Q: What does SOGGA give for neutral tin on the gold site (Sn$_{\mathrm{Au}}$) (10-fold site) in SnCu$_2$Au$_2$ [I4mm] (25-atom supercell)?
A: The near-Fermi-level density of states (DOS, window half-width ≈ 0.4 eV) is 0.294 states/eV per atom.